Computed values

According to ωB97M-V//ωB97X-D3(BJ), gaseous Cu(hfac)2⁺ (triplet, cation of: bis(hexafluoroacetylacetonato)copper) (remark: the singlet is spin-contaminated, so the true gap is probably about twice this; a ground state's spin is unsure) has a relative electronic energy of the singlet (triplet = 0) of 0.02 eV.
According to B2GP-PLYP-D3(BJ)//ωB97X-D3(BJ), gaseous MnCp(CO)(PH3) (name: carbonyl(cyclopentadienyl)(phosphine)manganese) (remark: the singlet is spin-contaminated, so the true gap may differ much; a ground state's spin is unsure; spin-contaminated) has a relative electronic energy of the singlet (triplet = 0) of -0.07 eV.